Calculated properties

Calculations on an N atom (bonded to 1 Al at 1.89 Å and 3 Ga at 1.95 to 1.96 Å; 5.9 Å into the Al0.25Ga0.75N from the interface at the N face (000-1) of Al0.25Ga0.75N) in a stack of Si3N4 on the polar planes of Al0.25Ga0.75N with HSE06 ΔSCF (remark: atoms' shifts narrowly missed their lab check; one small model of the interface) yield a N 1s CLS vs. mean BE inside Al0.25Ga0.75N of -0.01 eV. With r²SCAN with spin–orbit coupling + Boltzmann transport with a constant relaxation time, we obtain for LuZnSn2 [#129] (relaxed using the r2SCAN functional) (remark: the same calculation in r2SCAN missed its lab check on Hall coefficients for a constant mean free path) a weak-field ordinary Hall coefficient at 295 K with the magnetic field along the a axis of -0.125 ×10⁻¹⁰ m³/C, an ordinary weak-field Hall coefficient at 295 K with the field along the c axis (negative for electron-like carriers) of 0.301 ×10⁻¹⁰ m³/C and a direction-averaged ordinary low-field Hall coefficient R_H at 295 K (negative for electrons) of 0.017 ×10⁻¹⁰ m³/C. With PBEsol on rescaled r²SCAN geometries (VASP), we obtain for As vacancy at the intrinsic (111) stacking fault of indium arsenide (InAs) [#216] (q = +1) (remark: not checked against measurements; uncertain by about 0.005 eV from the potential step across the fault) a dopant segregation energy at the site closest to the fault plane, taken from the side of the polar fault with the lower dopant energy, negative values meaning segregation is favored of -0.029 eV and a dopant segregation energy at the most favorable site near the fault, taken from the side of the polar fault with the lower dopant energy, negative values meaning segregation is favored of -0.034 eV. With r²SCAN+rVV10, we obtain for the reaction Si-O + H2O → Si-OH + H-O of one molecule with one Si-O bond in amorphous SiO2 with one OH group per six Si atoms (Si36O75H6 model) (at the top of the reaction barrier for one typical 1.62 Å bond, first shell of attacked Si: 4 O, of departing O: 2 Si, starting angle at O 142°) (remark: the glass is a bond-switching model) an imaginary normal-mode frequency with the remainder of the glass matrix immobilized of 621 1/cm, a Si–O distance for the scissile bond (attacked to departing atom) of 1.92 Å, an interatomic distance from the attacked Si center to the O of the reacting molecule of 1.88 Å, a distance between the attacking molecule's oxygen and the transferring hydrogen of 1.18 Å and a distance d(O–H) between the leaving and transferred atoms of 1.22 Å. Calculations on AlN:Mg,O (rock salt, Mg cation fraction 8.33%, O anion fraction 8.33%) (cell and ions relaxed to zero stress, single Al44Mg4N44O4 SQS cell) with r²SCAN+rVV10 yield an average effective coordination number of Al of 6.0, an average bond length of Al of 2.018 Å, an average effective coordination number of Mg of 6.0, an average bond length of Mg of 2.092 Å, an average effective coordination number of N of 6.0 and an average bond length of N of 2.019 Å. With PBEsol ΔSCF on r²SCAN+rVV10 geometries, we obtain for a Cl atom (bonded to O of the surface) of reacted Cl2 (split into Cl (on O) and Cl (on Al)) on Al2O3(0001) (α phase, clean surface) (adsorbate coverage of 0.73 per nm²) (remark: its lab check passed, but had no case like this; other products may be lower; less sure, as electrons probably drifted into a level that the hole pulls down) a Cl 2p3/2 binding energy (referenced to the vacuum level of the adsorbate-free surface, calibrated to one measured line) of 205.13 eV. With DFT (r2SCAN), we obtain for a suspended (100)-oriented film, 0.72 nm in thickness, of copper (Cu) [#225] (4 monolayers) a DOS at E_F of 0.327 states/(eV atom). With r²SCAN+rVV10, we obtain for Cd adatom on a free-standing 1T-PtSe2 monolayer containing a single top-layer Se vacancy (initial adsorption site, atom arriving from below) (remark: this method missed its lab check) a Δz from the sheet mid-plane (positive upward) of -3.29 Å. Calculations on Sn-O bond breaking by H3PO4(aq) in SnO2 modeled as a Sn(OH)3-OSn(OH)3 cluster (3 additional explicit water molecules, 1 M etchant, alternative to the lowest pathway found, incoming group binds to the metal first) with LC-ωPBE-D3(BJ)/SMD//B3LYP-D4 (remark: this method missed its lab check; the metal has fewer neighbors than in many solids, so may react far more easily than its film; the metal may hold too few waters; ωB97M-V's barriers on metals are below measured ones; forms with a further bridge, which can be much lower, were left out) yield an overall free-energy barrier ΔG‡ (25 °C, largest climb from the reactants or any earlier minimum) of 44.5 kJ mol⁻¹. Calculations on random substitution of carbon by nitrogen in tantalum carbide (TaC) [#225] (concentration 6% on the carbon sublattice, 2.9 per 100 sites overall) with DFT (PBEsol) yield a root-mean-square displacement of atoms from their ideal lattice positions of 0.02 Å and a largest principal strain against the perfect crystal at equal volume (in any cell, uncertain by up to 2 points) of 0.2 %. Calculations on the gas-phase ion-pair formation e⁻ + IrCp(CO)(PMe3) → IrCp(PMe3)⁻ + CO⁺ + e⁻ with ωB97M-V//ωB97X-D3(BJ) (remark: not checked against measurements) yield a 0 K thermochemical limit for the reaction of 16.54 eV. With TASK, we obtain for interstitial H atom in the vicinity of the a-HfO2/a-Al2O3 interface (depth of 0.8 Å in amorphous Al2O3 from interface 2, 1 O neighbor(s) in charge state +1, 2 Hf neighbor(s) in charge state -1) (remark: one site in one model; not converged with the cell's size; its depth differs with its charge; the same calculation in HSE06 missed its lab check) an E_t − E_v (+1/-1), a-HfO2 of 2.91 eV. With PBE0-D3(BJ)//ωB97X-D3(BJ), we obtain for the gas-phase reaction of AlF3 with (CH3)2NNH2 to form Al(CH3N(CH3)NH)F2 by proton transfer and HF elimination an enthalpy change from reactants to products at 298 K of 52.2 kJ mol⁻¹. Calculations on the reaction Ni(cyclo[CCHCHCHCH])(Cp)* → Ni(Cp)* + cyclo[CCHCHCHCH]* on Ni(111) with optB88-vdW//rev-vdW-DF2 (remark: the same calculation in rev-vdW-DF2 missed its lab check; no saddle, and the path may rise further) yield an E_max(proposed path) − E(adsorbed reactant) of 0.88 eV. Calculations on aluminum replacing one cobalt atom in the outermost layer of the (110) surface of CoSi2 terminated by cobalt and silicon with rev-vdW-DF2 (remark: this method missed its lab check on pure metals) yield a formation energy of substitutional Al on the Co site, referenced to solid Al and ferromagnetic solid Co of 0.60 eV and a segregation energy ΔE_seg referenced to a like site 3.8 Å beneath the surface (negative values favour this site) of -1.77 eV. Calculations on a C vacancy near the interface of SiO2 on 4H-SiC(11-20) (4-fold Si-coordinated site in 4H-SiC, 2.2 Å away from interface 2) with hybrid DFT (HSE06) (remark: one site in one model) yield a net spin magnetic moment in charge state -2 of 0.00 μ_B and a closest Si–Si distance across the vacancy at charge -2 of 2.44 Å. Calculations on the reaction Ru(tmm)(CO)3 → Ru(tmm)(CO)2* + CO (Ru(tmm)(CO)3 = tricarbonyl(trimethylenemethane)ruthenium) on OH-terminated a-MoO3 (4.1 OH/nm²) as a model for molybdenum native oxide (1.46 nm² slab cell, gas phase at 10 Pa) with transition-state theory on r²SCAN+rVV10 (remark: this method missed its lab check on sticking probabilities; a lower path may exist; its electronic state is in doubt; may be too low, as electrons probably enter the slab's coarsely sampled conduction band; one patch of a glass that a learned potential made; with estimated vibrations) yield a log10 of the net rate per site in s⁻¹ at 150 °C, ignoring competing reactions of -14.4, a log10 of the net rate per site in s⁻¹ at 250 °C, ignoring competing reactions of -11.7, a log10 of the net rate per site in s⁻¹ at 350 °C, ignoring competing reactions of -9.8 and a log10 of the net rate per site in s⁻¹ at 450 °C, ignoring competing reactions of -8.5. With optB88-vdW//r²SCAN+rVV10, we obtain for the reaction O-H* + HfCp2Cl2 → O-Hf(C5H5)Cl2* + CpH (HfCp2Cl2 = dichlorobis(cyclopentadienyl)hafnium) at a full inhibitor layer of acetic acid (bound by AcOH + OH* → C2H3O2* + H2O; 3.4 per nm²) on amorphous SiO2 with 4.1 OH per nm² (1.45 nm² cell) (remark: not checked against measurements; one patch of a glass that a learned potential made; the slab has a lower form) a ΔE, separated reactants → separated products of -0.42 eV. With ωB97M-V//ωB97X-D3(BJ), we obtain for removal of one neutral fluorine atom from gaseous WF2Cl⁻ to leave WFCl⁻ (remark: not checked against measurements; a ground state's spin is unsure) a ΔE of dissociation at 0 K of 5.17 eV. With r²SCAN-D4//ωB97X-D3(BJ), we obtain for the reactant complex of the gas-phase reaction MoOCl4 + Si(O)(OSiH3)2 → MoO(OSiCl(OSiH3)2)Cl3 (singlet; second reactant: a molecular model of a silanone, which is an Si=O; surface modeled: silica) (remark: not checked against measurements) a ΔH_298 with respect to the isolated reactants of -67.4 kJ mol⁻¹. Calculations on rock-salt scandium antimonide [#225] (relaxed using the r2SCAN functional) with DFT (r2SCAN) (remark: without dispersion, so weakly bound layers or chains may lie too far apart) yield a resistivity–mean free path product, constant-λ approximation of 49.7 ×10⁻¹⁶ Ω m². With PBEsol ΔSCF on r²SCAN+rVV10 geometries, we obtain for a Ge atom (in Cl3Ge; bonded to 3 Cl, and to Ge of the surface) of reacted GeCl4 (split into Cl3Ge (on Ge) and Cl (on Si)) on Si0.5Ge0.5(100)-(2×1), with one H on each dimer atom (coverage 0.82 per nm²) (remark: not checked against measurements; one random arrangement of the alloy; a 3p hole stands in for the 3d one; other products may be lower) a ΔBE(Ge 3d5/2) vs. gas-phase GeCl4 (reference Ge bonded to 4 Cl) of -3.51 eV. Calculations on a single gas-phase pair of neutral P and Ag atoms (state: lowest found, energy reference: free atoms) with scalar-relativistic CCSD(T) (remark: not checked against measurements) yield an interaction potential at an internuclear distance of 0.6 Å of 747.7 eV, an interaction potential at an internuclear distance of 0.7 Å of 458.0 eV, an interaction potential at an internuclear distance of 0.8 Å of 284.0 eV, an interaction potential at an internuclear distance of 0.9 Å of 171.4 eV, an interaction potential at an internuclear distance of 1 Å of 104.5 eV and an interaction potential at an internuclear distance of 1.1 Å of 64.79 eV. With harmonic transition-state theory on r²SCAN+rVV10//rev-vdW-DF2, we obtain for the dissociation of adsorbed MoOCl4 into adsorbed MoCl4 and O on NH-precovered Mo(110) (5.3 NH per nm²) (surface cell area 1.12 nm²) (remark: the same calculation in rev-vdW-DF2 missed its lab check on clean surfaces' barriers; the layer rearranges into a higher form than its reference, and a lower one may exist; a pose with a barely broken bond is lower; an adsorbed state may be short-lived; it may split as it lands; may be too fast, as any rise to the separated fragments isn't counted) a log10 of the forward rate constant in s⁻¹ at 200 °C of 11.3, a log10 of the forward rate constant in s⁻¹ at 300 °C of 11.5 and a log10 of the forward rate constant in s⁻¹ at 400 °C of 11.6. Calculations on the reaction Cl* + H* → HCl(g) (recombinative desorption) at the two atoms of one dimer (Si-Cl and Si-H) on otherwise clean Si0.75Ge0.25(001)-2×1 (2.41 nm² cell) with HSE06-D3(BJ)//r²SCAN+rVV10 (remark: not checked against measurements; one random arrangement of the alloy; the surface rearranged as it relaxed) yield an energy change of reaction, final state = separated products of 2.80 eV, an energy of reaction to the adsorbed products (desorption not included) of 2.38 eV and a desorption energy of the volatile product of 0.42 eV. Calculations on H at the O position in magnesium oxide (MgO) [#225] (charge +1, defect conc. 1E20 cm-3, w/o free-carrier scattering) with r²SCAN + T-matrix and Boltzmann transport (remark: this method missed its lab check on dopants that give free carriers) yield a lattice thermal conductivity at 300 K with defect scattering from the mass difference only of 53.1 W m-1 K-1. With HSE06 (relaxed in HSE06), we obtain for the F dopant at the O site of amorphous In-Zn-O with cation ratio In:Zn = 2:1 (O site whose first shell was In (2.09, 2.22, 2.25 Å) and Zn (2.47 Å), electron chemical potential at the CBM, atomic chemical potentials set by ½F2 and ½O2) (remark: a learned potential made the glass; not checked against measurements; one site in one model; includes a lasting rearrangement of the glass) a formation energy at charge +1 of -1.68 eV. With DD-PBE0 on r²SCAN geometries, we obtain for an extra Ga atom in amorphous AlN (mean over cells' lowest sites) (remark: not checked against measurements; a learned potential made the glass) a (+1/+3) transition level above the valence band of 1.74 eV. Calculations on the gas-phase dissociation Ni(MeCp) → Ni + MeCp with PBE0-D3(BJ)//ωB97X-D3(BJ) (remark: not checked against measurements) yield a 0 K bond dissociation energy of 2.55 eV. With r²SCAN+rVV10//rev-vdW-DF2, we obtain for the reaction CHCHCHC* → CCHCHC* + H* on Ir(211) (remark: not checked against measurements) a reaction energy for separately adsorbed reactants and products of -0.11 eV. Calculations on SiN adsorbed on Ni-terminated δ-Ni2Si(100) (axes b < a < c) with rev-vdW-DF2 yield a d_min(N–Si), adsorbate N to surface Si of 1.73 Å, a d_min(N–Ni), adsorbate N to surface Ni of 1.93 Å, a d_min(Si–Ni), adsorbate Si to surface Ni of 2.23 Å, a nearest-neighbor distance from adsorbate Si to surface Si of 2.72 Å and a N–Si bond length in the adsorbate of 1.71 Å. Calculations on an O atom (bonded to 1 In and 3 Zn; 3.89 Å from the defect) at an O vacancy holding one H (charge +1; as H on metal; the missing O was bonded to 1 In and 3 Zn; nearest metals Zn at 1.7 Å, In at 2.1 Å, Zn at 2.2 Å, Zn at 2.5 Å and Zn at 3.1 Å) in non-crystalline In-Zn oxide of metal composition In:Zn = 1:3 with LAK on r²SCAN geometries (remark: such values missed their lab check; a learned potential made the glass) yield a C_Q(¹⁷O) of 2.46 MHz.